{"formula": "Si-site Mn at the Σ11 symmetric tilt grain boundary with (113) boundary plane and [1-10] tilt axis in fluorite NiSi2", "case": "A = 0.72 nm² per solute", "xc": "DFT-r2SCAN", "remark": "not checked against measurements", "lowest segregation energy, referenced to a substitutional site in bulk NiSi2 (negative values favour segregation) [eV]": -0.43}
{"formula": "B substituting for Si at the metastable form of the coincidence interface of Si-terminated NiSi2(111) with N-terminated TiN(111)", "case": "one solute atom per 0.88 nm², matched at 7:12 surface cells, rotated by 10.9°, TiN strained by -2.8% and -2.8%", "xc": "DFT-r2SCAN", "remark": "not checked against measurements; an idealized interface, with no sites tried inside the TiN; the clean interface may be only metastable; the solute relaxes over 1 Å off that site", "lowest segregation energy, referenced to a substitutional site in bulk NiSi2 (negative values favour segregation) [eV]": -1.33}